Simulation summary

mBJ gives Al3PAs2 [Cm] a mh* (harmonic average over directions) of 0.343 m_e.